Formula	System	Method	Remark	Quadrupole coupling C_Q of ¹⁷O [MHz]
amorphous InGaZnO4 of low density (4.75 g/cm³)	O atom (bonded to 2 Ga and 1 Zn; 3.14 Å from the defect) at interstitial H (charge -1; as a hydroxyl; nearest metals Zn at 2.6 Å, Zn at 2.6 Å, In at 2.7 Å, Ga at 2.8 Å and Ga at 3.1 Å)	HSE06 on r2SCAN geometries	such values missed their lab check; a learned potential made the glass; metals trap two of the electrons, and in HSE06 such forms are almost never as stable as charge +1	-4.57